{"compound": "wurtzite AlN", "space_group": "P63mc", "system": "Ge on Al's site next to Zr on Al's site, in its lowest form at each charge", "method": "HSE", "remark": "not checked against measurements", "thermodynamic transition level ε(0/-1) relative to the valence band maximum at a hydrostatic volumetric strain of -1.5% [eV]": 4.484, "thermodynamic transition level ε(0/-1) relative to the valence band maximum at a hydrostatic volumetric strain of +1.5% [eV]": 4.439, "CTL (0/-1) referenced to the valence band edge, -2% in-plane biaxial strain on (001) [eV]": 4.738, "CTL (0/-1) referenced to the valence band edge, +2% in-plane biaxial strain on (001) [eV]": 4.179, "CTL (0/-1) from the valence band edge at -1% strain, [100] uniaxial loading, most favourable orientation [eV]": 4.522, "CTL (0/-1) from the valence band edge at +1% strain, [100] uniaxial loading, most favourable orientation [eV]": 4.421}